Simulation summary

CuLiLa2Sr2S2Te4 (space group Amm2), m/n superlattice, m = 1, n = 1
functional: DFT-r2SCAN
CBM effective mass: 0.50 m_e

SrNa2SeS (space group P-3m1), m/n superlattice, m = 2, n = 2
functional: DFT-HSE06
CBM effective mass: 0.26 m_e

ordered Mg0.25Hg0.25Cd0.5Se (space group I-4), m/n superlattice, m = 1, n = 1
functional: DFT-HSE06
CBM effective mass: 0.12 m_e

CdMnSe2 (space group P-3m1), m/n superlattice, m = 1, n = 1
functional: DFT-r2SCAN
CBM effective mass: 0.11 m_e

ordered Sc0.5In0.5N (space group Pmm2), m/n superlattice, m = 3, n = 3
functional: DFT-r2SCAN
CBM effective mass: 0.27 m_e

1T-HfS2
functional: DFT (LDA)
CBM effective mass: 0.56 m_e

ordered PbSnTe0.5S0.5Se (space group Cm), m/n superlattice, m = 1, n = 1
functional: rev-vdW-DF2
CBM effective mass: 0.20 m_e

K6OS2 (space group P-3m1)
functional: DFT-PBEsol
CBM effective mass: 0.33 m_e

ordered ZnS0.5Te0.25Se0.25 (space group P222_1), m/n superlattice, m = 2, n = 2
functional: DFT-r2SCAN
CBM effective mass: 0.16 m_e

tetragonal MoBaO4
functional: DFT-PBEsol
remark: doubtful
CBM effective mass: 2.34 m_e

ordered Cd0.5Hg0.5CN2 (space group R-3m), m/n superlattice, m = 1, n = 1
functional: MS-PBEl
CBM effective mass: 0.62 m_e

Al2S2Te (space group I4_1md)
functional: TASK
CBM effective mass: 0.47 m_e